Simulation summary

SCAN run on Na3YCl6 [R-3] finished: calculated direct band gap = 5.970 eV